BHOC(CH3)(CHC(CH3)(O))/Ir(100) | optB88-vdW//rev-vdW-DF2 (remark: the same calculation in rev-vdW-DF2 missed its lab check) | E_form using BH3, H2O, CH4 and H2 gases as references: 1.31 eV
SiH3 adsorbed on Mo(110) precovered with 2.3 (Cp) per nm², 1.75 nm² cell | r2SCAN+rVV10//rev-vdW-DF2 (remark: the same calculation in rev-vdW-DF2 missed its lab check on clean surfaces) | formation energy ΔE_f with respect to gaseous SiH4 and H2: -2.51 eV
interstitial O near the polar-face SiO2/4H-SiC interfaces, model 3, 1.0 Å into the amorphous SiO2 from interface 1, the Si face, (0001), of 4H-SiC against SiO2, bonded to 2 Si at charge 0, bonded to 2 Si at charge -2, Fermi level at the VBM of 4H-SiC, against O2 molecules | HSE06 (remark: one site in one model; its rebonding leaves an atom further out short of a bond; the defect moves or rebonds away from this site; not checked against measurements) | E_f (q = -1): 0.74 eV
SiH2CH3 adsorbed on Si-terminated CoSi2(111) precovered with 1.8 PF3 per nm², 1.12 nm² cell | rev-vdW-DF2 (remark: this method missed its lab check on clean surfaces) | formation energy referenced to gas-phase CH4, SiH4 and H2: -0.61 eV | adsorption energy difference from the bare surface (positive if weaker): 0.03 eV
CHOH adsorbed on Rh(111) precovered with 9.9 F per nm², 1.01 nm² cell | rev-vdW-DF2 (remark: this method missed its lab check on clean surfaces) | formation energy referenced to gas-phase CH4, H2O and H2: 0.65 eV | adsorption energy difference from the bare surface (positive if weaker): -0.56 eV
As_Ga near the interface of Al2O3-capped, cation-terminated In0.5Ga0.5As(001), 3.1 Å into the In0.5Ga0.5As from interface 1, the upper cation-terminated (001) face of In0.5Ga0.5As against Al2O3, at a site bonded to 4 As, Fermi level at the VBM of In0.5Ga0.5As, against grey As and α-Ga | r²SCAN (remark: one site in one model; not checked against measurements) | E_f (q = +2): 1.86 eV | E_f (q = +1): 1.84 eV
CH2OH adsorbate on Ru(10-15) precovered with acetylacetonate (acac) at an areal density of 1.8 nm⁻², 1.69 nm² cell, acac: acetylacetonate | r2SCAN+rVV10//rev-vdW-DF2 (remark: the same calculation in rev-vdW-DF2 missed its lab check on clean surfaces) | formation energy referenced to gas-phase CH4, H2O and H2: 0.17 eV
CHC(C)O on Al/Ru-terminated RuAl(110) | optB88-vdW//rev-vdW-DF2 (remark: the same calculation in rev-vdW-DF2 missed its lab check) | formation energy referenced to gas-phase CH4, H2O and H2: 4.32 eV